Simulation summary

Formula	System	Theory	Summed spin population Σρ(Cl) [electrons]	Summed spin population Σρ(F) [electrons]	Summed spin population Σρ(O) [electrons]	Summed spin population Σρ(Zr) [electrons]
monoclinic zirconium(IV) oxide	chlorine–fluorine complex (Cl_O–F_O), q = +1, S = 1/2, 3-fold and 3-fold coordinated O sites with mean Zr–O distances of 2.09 and 2.09 Å, approximate C1 symmetry	DD-PBE0 on HSE06 geometries	0.02	0.04	0.24	0.70